Computed values

DFT (LDA) run on Cd3ZnTe4 in Cm finished: calculated smallest direct gap = 0.689 eV
GFN1-xTB (tight binding) run on rocksalt SiC in Fm3̄m, cubic finished: calculated smallest direct gap = 7.434 eV [experimental value: SiC (3C, F-43m): smallest direct gap = 6.0 eV (298 K)]